DFT results

DFT-PBEsol predicts that the (001) face of TaNb₂O₆ in P4₂/mnm has a surface energy σ of 1.26 J/m2.

DFT (r2SCAN) predicts that the (301) face of Cu₈Sn in I4/mmm has a surface energy σ of 1.22 J/m2.

DFT (r2SCAN) gives the (001) surface of GdCrO3 in Pnma a surface energy σ of 1.75 J/m2.

r2SCAN+rVV10 predicts that the (010) face of Pb₄Sn₁₁VTe₁₆ in Cm has a surface energy σ of 0.47 J/m2.

r2SCAN+rVV10 gives the (1-11) surface of C4P2F12 in P-1 a surface energy σ of 0.11 J/m2.

DFT (r2SCAN) gives the (102) face of Pt₆Si₅ in P2₁/m a surface energy σ of 1.65 J/m2.

DFT (r2SCAN) gives the (111) surface of ScNi in Pm-3m (no spin) a surface energy σ of 1.66 J/m2.

DFT (r2SCAN) predicts that the (114) face of WRu₂ in I4₁/amd has a surface energy σ of 2.90 J/m2.

r2SCAN+rVV10 gives the (001) face of Cs₃Ca₂F₇ in I4/mmm a surface energy σ of 0.23 J/m2.

r2SCAN+rVV10 predicts that the (221) surface of BeSiAsP in Cc has a surface energy σ of 1.31 J/m2.

DFT (r2SCAN) gives the (10-11) face of Ca₇GeRu₁₆O₄₈ in P31m a surface energy σ of 0.90 J/m2.

DFT (r2SCAN) gives the (102) face of Pr₂Sn₃Bi in Amm2 a surface energy σ of 0.67 J/m2.

r2SCAN+rVV10 predicts that the (211) surface of Ga2GeS in I-42d has a surface energy σ of 0.84 J/m2.

DFT (r2SCAN) gives the (100) surface of HfTi7N8 in Fm-3m a surface energy σ of 1.49 J/m2.

DFT (r2SCAN) gives the (11-20) face of Ti₂Be₃Zn in P6₃/mmc a surface energy σ of 2.41 J/m2.

r2SCAN+rVV10 gives the (11-20) face of Pd₂AuTe₆ in P-31m a surface energy σ of 0.47 J/m2.